r2SCAN with HSE06 band edges run on Sb/AlP(110) contact (remark: this method failed a lab check: a barrier's change between two contacts on one III–V crystal; this method failed a lab check: a barrier's change between two nitrides or other such compounds on Si or Ge) finished: electron barrier = 0.699 eV, hole barrier = 1.56 eV